First-principles data

crystal, case, theory, remark, result
(101)-oriented α-cristobalite SiO₂ with a single-silanol surface concentration of 4.9 × 10¹⁴ cm⁻², "C atom (in CH4AlO; bonded to 3 H and Al) of the adsorbed product of the step O-AlMe2* + H2O → O-AlMe(OH)* + CH4 (earlier: AlMe3 monomer binds at O-H and loses Me as CH4), 0.61 nm⁻² coverage", HSE06 ΔSCF on r2SCAN+rVV10 geometries, "its lab check passed, but had no case like this; the product may have lower forms", "EB(C 1s) (adsorbate-free surface E_vac = 0, calibrated to one experimental line) 289.16 eV"
"SiMe3(NHSiMe3) adsorbed on Ge(100)-(2×1), with one H on each dimer atom", "molecular adsorption, coverage 0.78 nm⁻²", r2SCAN+rVV10, -, shortest nonbonded distance from H of the adsorbed species to Ge of the substrate surface 3.10 Å
non-crystalline In-Ga oxide of metal composition In:Ga = 1:5, "O atom (bonded to 4 Ga; 2.69 Å from the defect) at interstitial H (charge +1; as a hydroxyl; nearest metals In at 2.4 Å, Ga at 2.5 Å, In at 2.6 Å, Ga at 3.0 Å and Ga at 3.4 Å)", r2SCAN, "not checked against measurements; a learned potential made the glass; without the cell's charged background, about 0.2 eV higher per unit of positive charge; with the core hole its sign may differ", "initial-state O 1s binding energy relative to the average for oxygen in the defect-free film -0.20 eV; O 1s binding energy shift without final-state effects, relative to the same atom in the absence of the defect 0.08 eV"
amorphous In-Ga oxide (In:Ga = 1:2), "O atom (bonded to 1 In and 2 Ga; to 3 Ga without the defect; 3.57 Å from the defect) at interstitial H (charge -1; as a hydroxyl; nearest metals Ga at 2.5 Å, In at 2.6 Å, Ga at 2.7 Å, In at 2.7 Å and In at 3.5 Å)", LAK on r2SCAN geometries, "such values missed their lab check; a learned potential made the glass; metals trap two of the electrons, and in HSE06 such forms are almost never as stable as charge +1; includes a lasting rearrangement of the glass", ¹⁷O C_Q 4.68 MHz
amorphous InGaZnO4 of low density (5.53 g/cm³), "O atom (neighbours Zn at 1.98 Å (which has 4 O), In at 2.11 Å (6 O), In at 2.13 Å (6 O), Zn at 2.19 Å (5 O)), defect-free, quenched sample 1", r2SCAN, not checked against measurements; a learned potential made the glass, initial-state O 1s binding energy relative to the average for oxygen in the defect-free film -0.47 eV
L12 In₃Sc, r2SCAN-optimized geometry, PBEsol, -, Fermi velocity averaged over the Fermi surface 8.33 ×10⁵ m/s
Mg at the (11-21)[1-100] symmetric tilt grain boundary in hcp Ru, one solute atom per 0.84 nm², RPBE, only its sign in r2SCAN was checked against measurements, "Rice-Wang change in work of separation per solute atom, solute left in its as-cleaved position (negative if embrittling) -1.08 eV"
Hf₀.₅Zr₀.₅O₂ in the antipolar Pbca structure with a cation-site Si doping level of 6.25%, "epitaxially strained to the (001) plane of the polar phase at 0% biaxial strain, in its own lowest-energy orientation, single Hf₁₅Zr₁₅Si₂O₆₄ SQS", r2SCAN+rVV10, -, volume/cation 33.54 Å3; mean in-plane stress (tensile positive) 3.4 GPa